First-principles data

According to PBEsol on HSE06 geometries, Hf-site Si adjacent to O-site F (SiHf–FO) in ferroelectric orthorhombic HfO2 (charge 0, spin 1/2, on the O site with 3 Hf at a mean 2.10 Å, about C1 symmetry, nucleus: F with 2 Hf at 2.07 to 2.17 Å, part of the defect, 2.63 Å from the atom with the most spin) (remark: this charge is never the stable one; the electron may be partly the host's own; in a test radical the isotropic part was over 25% off the all-electron value) has a Fermi contact hyperfine constant for ¹⁹F of 237 MHz and an anisotropic ¹⁹F hyperfine constant b (A∥ = a + 2b) of 27.8 MHz.